With PBEsol, we obtain for monoclinic MgZn5O6 [C2] a lowest optical phonon at the zone centre (negative if imaginary) of 112.5 cm⁻¹.